| compound | system | theory | surface formation energy [J/m2] |
|---|---|---|---|
| zinc-blende ZnO | (110) surface, 9.7 Å thick | DFT (LDA) | 1.23 |